In experiments on bulk YbPb3 (L1_2, Pm-3m), the band gap is 0 eV (a metal, no gap). HISS+SOC predicts that the (1 1 1) face of YbPb3 intermetallic in Pm-3m (8.3 Å film) has a calculated energy band gap of 0.00 eV.